Compound; Space group; Case; Functional; Remark; Result
β-Si3N4; -; P-for-Si substitution adjacent to a Mg-for-Si substitution, charge 0, C1 symmetry, local vibrational mode: the only one, mainly a stretch of N-P; r2SCAN meta-GGA; -; "ν_harm 1214 cm-1; ν̃_harm (¹⁴N → ¹⁵N at an N 1.57 Å from the defect P) 1187 cm-1"
low-cristobalite SiO2(101) (single-silanol coverage: 4.9 nm⁻²); -; loss peak (mostly the O-H stretch of OH bonded to Si) in the infrared difference spectrum (after less before, reacting groups only, field normal to the surface, 20 cm-1 line width) of the step O-H* + HfCp(NMe2)3 → O-Hf(C5H5)(NMe2)2* + HNMe2, 1.6 nm² per periodic cell; r²SCAN+rVV10; "such values missed their lab check in r2SCAN+rVV10; the product may have lower forms"; ν̃_harm 3773 cm-1
(2×1) reconstruction of clean Si(001); -; "gain peak (mostly the As-H stretch of AsH2 bonded to Ge; the lower in wavenumber of 2 such) in the infrared difference spectrum (after less before, reacting groups only, field normal to the surface, 20 cm-1 line width) of the step AsH3(g) → AsH2* + H* (at neighbouring atoms of two dimers in one row (bare Ge and bare Ge)), 2.4 nm² per periodic cell"; r²SCAN+rVV10; the product may have lower forms; ν̃_harm 2119 cm-1
hydroxylated (-111) surface of monoclinic HfO2 with 2.3 terminal OH/nm² and 2.3 bridging OH/nm²; -; "band of the bend of OH bonded to two Hf (the highest in wavenumber of 5 such; 2 modes per cell) at the reacting site after the step (O)2HfCl2* + H2O → (O)2HfCl(OH)* + HCl (earlier: HfCl4 binds at O-H and loses Cl as HCl, then the grafted group loses Cl as HCl to another O-H), 1.3 nm² per periodic cell"; r²SCAN+rVV10; "such values missed their lab check in r2SCAN+rVV10; the product may have lower forms"; "ω_harm (intensity-weighted mean) 1076 cm-1; harmonic frequency with H replaced by D 780 cm-1"
bare α-Al2O3(0001) slab; -; "band of the antisymmetric deformation of CH3 bonded to N (mixed with the antisymmetric deformation of CH3 bonded to Si; 4 modes per cell) at the reacting site after the step SiMe3(NMe2) → SiMe3* + NMe2*, 1.4 nm² per periodic cell"; r²SCAN+rVV10; "such values missed their lab check in r2SCAN+rVV10; the product may have lower forms"; "ω_harm (intensity-weighted mean) 1477 cm-1; harmonic frequency with H replaced by D 1064 cm-1"
Si0.5Ge0.5(100)-(2×1), with one H on each dimer atom; -; band of the symmetric C-H stretch of CH3 bonded to N (6 modes per cell) at the reacting site after the step Si-H* + Hf(NMe2)4 → Si-Hf(NMe2)3* + HNMe2, 1.2 nm² cell; r²SCAN+rVV10; "one random arrangement of the alloy; the product may have lower forms"; "ω_harm (intensity-weighted mean) 2937 cm-1; band position with Morse anharmonic correction 2806 cm-1; harmonic frequency with H replaced by D 2108 cm-1"
4H-SiC; P63mc; Al on Si's site next to C on Si's site, 4H polytype, charge -1, C1 symmetry, local vibrational mode: the highest of 3, mostly of atoms other than the defect's C, in a phonon gap; RPBE at r²SCAN's lattice; its lab check passed, but had no case like this; ν_harm 711 cm-1
gaseous SI2⁺; -; doublet, cation of: sulfur diiodide; ωB97X-D3(BJ); -; "harmonic wave number ν̃ of vibration 1 of 3 in order of increasing energy 106 cm-1; harmonic wave number ν̃ of vibration 2 of 3 in order of increasing energy 399 cm-1; harmonic wave number ν̃ of vibration 3 of 3 in order of increasing energy 434 cm-1"
α-Ge; -; O interstitial adjacent to the O interstitial, at the measured lattice, charge 0, Cs symmetry, local vibrational mode: the 2nd highest of 4, shared by the defect's O and O; RPBE; -; vibrational wavenumber in the harmonic approximation using a cell with 64 sites and a single k point 692 cm-1
hexagonal GaN; -; Si-for-Ga substitution adjacent to a Fe-for-Ga substitution, charge +1, C1 symmetry, local vibrational mode: the highest of 7, mainly a stretch of N-Si; HSE06 at r²SCAN's lattice; may lie within the host's longitudinal optical band; ν_harm 788 cm-1
InGaZnO4; P2/m; Al on Ga's site next to Si on Ga's site, Ga and Zn ordered in rows, charge +1, C1 but nearly Cs symmetry, local vibrational mode: the 3rd highest of 6; HSE06 at r²SCAN's lattice; its lab check passed, but had no case like this; ν_harm 827 cm-1